DFT results

K2Cr3S6 [C2/m] | r²SCAN | formation energy per atom: -1.2 eV atom⁻¹